Calculated properties

cobalt disilicide [#225], Ga impurity, rich limits from the elemental reference phases or the onset of spontaneous vacancy formation, neglecting secondary compound phases
functional: RPBE on r²SCAN geometries
remark: the same calculation in r2SCAN missed its lab check; this route is in doubt
equilibrium E$_a$ for Si-vacancy-assisted diffusion from the ground-state site, Co-rich: 2.78 eV
equilibrium activation energy for diffusion by the Si vacancy mechanism, relative to its most stable site (Si-rich limit): 3.40 eV

ZrSi2 [Cmcm], dissolved Al, rich limits set by the pure elements or spontaneous vacancies, ignoring other compounds
functional: RPBE on r²SCAN geometries
remark: the same calculation in r2SCAN missed its lab check
equilibrium E$_a$ for Si-vacancy-assisted diffusion from the ground-state site, Zr-rich: 1.23 eV
equilibrium activation energy for diffusion by the Si vacancy mechanism, relative to its most stable site (Si-rich limit): 2.06 eV

IrSi [Pnma], dissolved Ge, rich limits set by the pure elements or spontaneous vacancies, ignoring other compounds
functional: RPBE on r²SCAN geometries
remark: the same calculation in r2SCAN missed its lab check
equilibrium E$_a$ for Si-vacancy-assisted diffusion from the ground-state site, Ir-rich: 3.04 eV
equilibrium activation energy for diffusion by the Si vacancy mechanism, relative to its most stable site (Si-rich limit): 4.53 eV

TiSi [Pnma], dissolved Cd, rich limits set by the pure elements or spontaneous vacancies, ignoring other compounds
functional: PBEsol on r²SCAN geometries
remark: the same calculation in r2SCAN missed its lab check; this route is in doubt
equilibrium E$_a$ for Si-vacancy-assisted diffusion from the ground-state site, Ti-rich: 4.25 eV
equilibrium activation energy for diffusion by the Si vacancy mechanism, relative to its most stable site (Si-rich limit): 6.56 eV

RhSi [Pnma], dissolved Be, rich limits set by the pure elements or spontaneous vacancies, ignoring other compounds
functional: RPBE on r²SCAN geometries
remark: the same calculation in r2SCAN missed its lab check
equilibrium E$_a$ for Si-vacancy-assisted diffusion from the ground-state site, Rh-rich: 1.89 eV
equilibrium activation energy for diffusion by the Si vacancy mechanism, relative to its most stable site (Si-rich limit): 4.26 eV

nickel disilicide [#225], In impurity, rich limits from the elemental reference phases or the onset of spontaneous vacancy formation, neglecting secondary compound phases
functional: RPBE on r²SCAN geometries
remark: the same calculation in r2SCAN missed its lab check; this route is in doubt
equilibrium E$_a$ for Si-vacancy-assisted diffusion from the ground-state site, Ni-rich: 1.16 eV
equilibrium activation energy for diffusion by the Si vacancy mechanism, relative to its most stable site (Si-rich limit): 1.63 eV

MoSi2 [I4/mmm], dissolved Cd, rich limits set by the pure elements or spontaneous vacancies, ignoring other compounds
functional: optB86b-vdW on r²SCAN geometries
remark: the same calculation in r2SCAN missed its lab check; may not be converged with the cell's size; this route is in doubt
equilibrium E$_a$ for Si-vacancy-assisted diffusion from the ground-state site, Mo-rich: 2.37 eV
equilibrium activation energy for diffusion by the Si vacancy mechanism, relative to its most stable site (Si-rich limit): 3.06 eV